Simulation summary

WC run on TaNb2Mo2W6 (Cm), -3% (100) biaxial strain finished: density of states within about 0.4 eV of the Fermi level = 0.449 states/eV per atom